First-principles data

BiSb3In4O12 in Pm | r²SCAN+D4 (remark: doubtful: it includes the strain energy of another functional's geometry) | excess enthalpy over a mechanical mixture of Pnma BiInO3 and Pnma SbInO3 3.628 meV per atom